We ran LAK on r2SCAN geometries on an O atom (bonded to 1 In, 1 Ga and 2 Zn at 1.91 to 2.12 Å) in amorphous In-Ga-Zn oxide (In:Ga:Zn = 3:1:2) (defect-free, quenched sample 3) (remark: such values missed their lab check; a learned potential made the glass) and found that its ¹⁷O NMR quadrupolar coupling parameter C_Q is 2.48 MHz.
When tetragonal (P42/nmc) HfO2 with Al on 6.25% of the cation sites, compensating vacancies on 1.56% of the O sites and uncompensated vacancies on 3.12% of the O sites (stress-free, one quasi-random Hf30Al2O61 cell) is calculated with DFT-PBEsol (remark: not checked against measurements; the tetragonal cell is distorted, and is tetragonal only on average), the shortest lattice parameter of the pseudocubic cell is 5.035 Å, the median of the three pseudocubic lattice parameters is 5.040 Å and the max(a_pc, b_pc, c_pc) is 5.138 Å.
We ran ωB97X-D3(BJ) on gaseous SiH2(NEt2)⁻ (singlet, anion of: (diethylamido)dihydridosilicon) and found that its shortest central atom–ligand distance d(Si–H) is 1.539 Å, its maximum centre-to-ligand Si–H distance is 1.560 Å, its R_Si–N is 1.831 Å, its ∠H–Si–H is 93 degrees, its smallest H–Si–N bond angle is 99 degrees and its largest H–Si–N bond angle is 100 degrees.
We ran DFT-r2SCAN on interstitial H in amorphous In-Ga-Zn oxide (In:Ga:Zn = 2:1:3) (remark: a learned potential made the glass; not checked against measurements; leaves out levels buried in the valence band; some of its traps are shallow in r2SCAN, and may ionise in a larger cell) and found that its standard deviation over sites of the filled Kohn-Sham defect level (charge -1, as a hydroxyl beside two trapped electrons) is 0.34 eV.
We ran DFT-r2SCAN on an O atom (bonded to 2 In and 2 Zn; 2.92 Å from the defect) at interstitial H (charge -1; as a hydroxyl; nearest metals Zn at 2.4 Å, Zn at 2.4 Å, Zn at 2.5 Å, Ga at 2.8 Å and In at 3.0 Å) in amorphous InGaZnO_x (In/Ga/Zn molar ratio 1/1/2) (remark: such values missed their lab check; a learned potential made the glass; it may ionize in a larger cell; metals trap two of the electrons, and in HSE06 such forms are almost never as stable as charge +1) and found that its ¹⁷O NMR quadrupolar coupling parameter C_Q is 2.84 MHz and its η_Q is 0.42.
When gaseous BiBr2⁻ (triplet, anion of: bismuth dibromide) is calculated with r2SCAN-D4//ωB97X-D3(BJ), the singlet energy relative to the triplet (without ZPE) is 0.40 eV.
When solid Ti(C7H7)(C5H5) (C7H7 has SMILES C1=CC=C[CH-]C=C1) (molecular crystal, space group Pnma, 4 formula units per primitive cell, hypothetical packing copied from the Zr analogue) is calculated with rev-vdW-DF2 (remark: this method missed its lab check on differences between like compounds; this functional's sublimation energies depend on the pseudopotentials), the ΔE_sub (static, no vibrations) is 103.1 kJ/mol, the Δ_subH at 298 K is 97.0 kJ/mol, the intermolecular cohesive energy (molecules fixed in their crystal conformation) is 104.1 kJ/mol and the energy of the gas-phase optimised molecule relative to the isolated molecule in its crystal conformation is -1.0 kJ/mol.
We ran HSE06 on r2SCAN+rVV10 geometries on ZrO2 + 6.25 at.% Y (cation basis), orthorhombic Pbca, antipolar, with 1.56% of O sites empty to balance the dopant charge (in-plane lattice fixed to the polar phase's (111) plane at 0% biaxial strain, most stable orientation of this phase, one Zr30Y2O63 special quasirandom structure) (remark: not checked against measurements) and found that its calculated energy gap (counting any defect levels) is 4.94 eV.